Computed values

According to r²SCAN, an O vacancy (V(O)) in beta-Ga2O3 (4-coordinate O site, mean O–Ga bond length 2.01 Å, spin-only moments 0 μB (charge +2) and 1 μB (charge +1), charge +1 in a higher-lying local minimum) (remark: one charge is never the lowest (negative U); such energies were too low in their lab check) has a vertical excitation energy from the defect level to the CBM, initial charge state +1 of 0.97 eV.
According to r²SCAN+rVV10//rev-vdW-DF2, CH2NH2(ads) → CHNH2(ads) + H(ads) on the Mo(110) surface (remark: not checked against measurements) has a reaction energy for separately adsorbed reactants and products of -0.40 eV.
According to r²SCAN+rVV10, the reaction Ru(EtCp)2 → C14H17Ru* + H* (by C-H scission; Ru(EtCp)2 = bis(ethylcyclopentadienyl)ruthenium) at a full inhibitor layer of pivalic acid (bound by tBuCOOH → C5H9O2* + ½ H2; 3.8 per nm²), less one molecule per cell, on bare Ru(0001) slab (surface cell area 1.57 nm²) (remark: an unconfirmed saddle; the inhibitors move aside, over an unknown barrier) has a C–H distance between the reacting atoms in the transition state of 1.63 Å, a H–Ru distance between the reacting atoms in the transition state of 1.70 Å and a C–Ru distance between the reacting atoms in the transition state of 2.35 Å.
According to HSE06, an O vacancy near the interface of orthorhombic Hf0.5Zr0.5O2(100) on amorphous SiO2 (0.3 Å into the orthorhombic Hf0.5Zr0.5O2 from interface 2, at a site bonded to 1 Hf + 1 Si + 1 Zr) (remark: one site in one model) has a net spin moment of the cell at charge -1 of 1 μ_B, a smallest Si-Hf spacing across the vacancy for defect charge -1 of 2.83 Å and a Hirshfeld spin population of the most spin-polarized atom, Hf, charge state -1 of 0.33 μ_B.
According to ωB97M-V//ωB97X-D3(BJ), the gas-phase dissociation InCpCl2⁻ (rearranged) → InCl2⁻ + Cp (remark: not checked against measurements) has a 0 K dissociation energy of 0.86 eV.
According to scalar-relativistic LDA, a single gas-phase pair of neutral W and Bi atoms (b = 0 trajectory on the lowest electronic state found, as a function of relative translational energy) (remark: not checked against measurements; lacks spin-orbit coupling, which matters here) has a turning-point distance for a collision energy of 1 eV of 1.988 Å, a turning-point distance for a collision energy of 3 eV of 1.924 Å, a turning-point distance for a collision energy of 10 eV of 1.781 Å, a turning-point distance for a collision energy of 30 eV of 1.575 Å and a turning-point distance for a collision energy of 100 eV of 1.294 Å.
At the ωB97M-V//ωB97X-D3(BJ) level, the electron-induced heterolysis Hf(OH)4 → Hf(OH)3⁺ + OH⁻ in the gas phase (remark: not checked against measurements) shows an E_th (thermochemical, 0 K) of 10.33 eV.
At the B2GP-PLYP-D3(BJ)//ωB97X-D3(BJ) level, gaseous Zn(SiMe3) (name: (trimethylsilyl)zinc) (remark: not checked against measurements) shows a vertical IP of 6.21 eV, an IP_ad of 5.87 eV, an EA_vert of 0.49 eV, an AEA of 0.78 eV and an anion vertical electron detachment energy (VEDE) of 1.01 eV.
At the r²SCAN + Boltzmann transport with a constant relaxation time level, SrNi2As2 (I4/mmm) (crystal structure from r2SCAN) (remark: this method missed its lab check on Hall coefficients for a constant mean free path; so anisotropic that a polycrystal's value can lie far from the mean) shows a normal Hall coefficient at 295 K (low field along a, negative for n-type conduction) of 1.21 ×10⁻¹⁰ m³/C, a low-field ordinary Hall coeff. (295 K, B ∥ c, n-type negative) of -1.27 ×10⁻¹⁰ m³/C and a directional mean of the ordinary Hall coefficient for ω_cτ ≪ 1 at 295 K (R_H < 0 for electrons) of 0.386 ×10⁻¹⁰ m³/C.
According to LDA, Ge:ZrO2, tetragonal P42/nmc, 6.25% cation-site substitution, dopants ordered into adjacent cation planes in turn perpendicular to the polar-phase b axis (Zr30Ge2O64 supercell, cell shape and volume relaxed to zero stress) (remark: not checked against measurements) has a mean electronic dielectric constant of 5.53.
At the HSE06 ΔSCF level, an N atom (bonded to 3 Ga at 1.86 to 1.87 Å; 5.6 Å from the defect's centre; 0.8 Å into the Al0.25Ga0.75N from the interface at the N face (000-1) of Al0.25Ga0.75N) at an N vacancy (charge -1; 1.4 Å into the amorphous Si3N4 from the interface at the N face (000-1) of Al0.25Ga0.75N) in a stack of Si3N4 on the polar faces of Al0.25Ga0.75N (remark: atoms' shifts narrowly missed their lab check; one small model of the interface; not converged with the cell's size) shows a N 1s CLS vs. the same atom with the defect absent of -0.40 eV.
At the PBEsol level, wurtzite Zn0.67Mg0.33O with Ce on 2.08% of the cation sites and compensating vacancies on 2.08% of the cation sites (stress-free, one quasi-random Zn30Mg16CeO48 cell) (remark: not checked against measurements) shows an ε_⊥^S (static, E ⊥ c) of 9.10 and an ε_33^S (static) of 9.77.
According to r²SCAN+rVV10, a C atom (bonded to 3 H and C; one of 5 alike) of intact adsorbed Ta(OEt)5 on (101) surface of α-cristobalite SiO2 with a single-silanol density of 4.9 nm⁻² (surface concentration Γ = 0.61 nm⁻²) has a bonded C–H distance of 1.09 Å, a d_C-C of 1.52 Å and a z − z(top heavy atom of the adsorbate-free surface) of 1.8 Å.
At the r²SCAN + T-matrix and Boltzmann transport level, Mo replacing Ga (Mo(Ga)) in GaN (+3 charge state, 1 × 10²⁰ defects per cm³, excluding scattering by free carriers, isotropic average) (remark: this method missed its lab check on dopants that give free carriers; the defect's scattering is probably a little low) shows a decrease in the lattice contribution to the thermal conductivity at 300 K of 48 % and a 300 K thermal resistivity rise due to defects of 3.9 m K/kW.
At the HSE06 level, a vacancy complexed with a substitutional N dopant (V(Si)–N(Si)) in Si (charge 0, spin 1/2, about Cs symmetry, nucleus: Si with 3 Si at 2.33 to 2.34 Å, with the most spin) (remark: the isotropic part lacks core polarization) shows a ²⁹Si isotropic hyperfine coupling constant of -293 MHz and an anisotropic ²⁹Si hyperfine constant b (A∥ = a + 2b) of -57.1 MHz.
At the rev-vdW-DF2 level, CH2CCH adsorbed on Al/Sc-terminated Al3Sc(111) shows a net atoms-in-molecules (AIM) charge of the adsorbate of -2.13 e, an adsorption-induced work function shift Δφ for a surface area of 1.16 nm² per adsorbate of -0.12 eV and a largest harmonic frequency of the adsorbed species of 2964 cm⁻¹.
At the PBEsol level, rutile TiO2 with 2 Sc_Ti and 1 V_O per 8-f.u. cell (lowest arrangement found, (110) film clamped to the lattice of IrO2, space group Imm2, the ideal rutile cell's axes a ≤ b, single domain at 0 K and fixed strain) (remark: the same calculation in r2SCAN+rVV10 missed its lab check; for one orientation of the dopants; undoped rutile TiO2 comes out much too soft) shows an average static dielectric constant of 40.7, an out-of-plane static κ of 19.1, a static dielectric constant along a of 30.5, a static permittivity ε_b of 30.5 and a static dielectric tensor component ε_cc of 61.3.
According to HSE06, F at an interstitial site in amorphous In-Ga-Zn oxide (In:Ga:Zn = 3:1:1 at. ratio) (averaged over sites, E_F = CBM, ½F2 reference) (remark: a learned potential made the glass; not checked against measurements) has an energy of formation for charge state -1 of -2.84 eV.
According to PBEsol, a Li interstitial (Li(i)) in cubic diamond (C) (in the lowest-energy configuration along its migration path) (remark: the same calculation in r2SCAN missed its lab check) has a triply degenerate eigenvalue of the elastic dipole tensor (q = +1, E_F = E_v, > 0 for dilatation of the crystal) of 15.3 eV.
According to PBEsol on rescaled r²SCAN geometries, F at a vacancy trap site in Ta (Im-3m) (exposed to F2 gas at 1 bar, equilibrium vacancy population, compound formation suppressed) (remark: not checked against measurements; beyond the dilute limit, so only a formal value) has a log₁₀ c_eq (dissolved F atoms per host atom, T = 100 °C) of -0.7 and a log₁₀ c_eq (dissolved F atoms per host atom, T = 400 °C) of -1.8.
At the PBEsol level, polar orthorhombic (Pca21) Hf0.5Zr0.5O2 with Sc on 6.25% of the cation sites and compensating vacancies on 1.56% of the O sites ((111) film at -1% biaxial strain, one quasi-random Hf15Zr15Sc2O63 cell, uniform polarization reversal through the tetragonal structure) (remark: not checked against measurements) shows a polarization switching barrier of 44.7 meV per formula unit, an E_reversed − E_initial (dopants fixed in place) of 5.0 meV per formula unit and a spontaneous polarization P_s (half the switched charge along c) of 52.4 μC/cm².
According to CCSD(T)//ωB97X-D3(BJ), the gas-phase dissociative ionization e⁻ + GeHMeCl → GeMeCl + H⁺ + 2 e⁻ (remark: not checked against measurements) has an E_th (thermochemical, 0 K) of 15.44 eV.
According to transition-state theory on optB88-vdW//r²SCAN+rVV10, the reaction O-H* + Hf(MeCp)2Me(OMe) → O-Hf(MeCp)2Me* + MeOH (Hf(MeCp)2Me(OMe) = methoxo(methyl)bis(methylcyclopentadienyl)hafnium) on hydroxylated monoclinic ZrO2(-111), with 4.5 bridging OH per nm² (1.33 nm² cell, gas at 10 Pa) (remark: r2SCAN+rVV10 missed its lab check on sticking probabilities; a lower path may exist; includes a rearrangement of the surface) has an Arrhenius activation energy referenced to the adsorbed state at 250 °C of 0.52 eV and a lg(k/s⁻¹) for the reaction starting from the adsorbed state, 250 °C of 8.6.
At the r²SCAN+rVV10//rev-vdW-DF2 level, CrO2F2(s) (layered solid with P21/c symmetry and 4 formula units per primitive unit cell) (remark: the same calculation in rev-vdW-DF2 missed its lab check on differences between like compounds; melting and decomposition are ignored; the volume may be wrong, to judge by measurements; the crystal's bond lengths may be wrong, to judge by measurements) shows a decadic logarithm of the saturation pressure p_sat in Pa at -175 °C of -6.9, a decadic logarithm of the saturation pressure p_sat in Pa at -125 °C of 0.3, a decadic logarithm of the saturation pressure p_sat in Pa at 25 °C of 7.2 and a temperature giving 1 Torr saturation vapor pressure over the solid of 171 K.